Simulation summary

Q: What does AM05 give for AlTiTa (P4/nmm, tetragonal)?
A: The calculated VBM–CBM gap is 0.0 eV.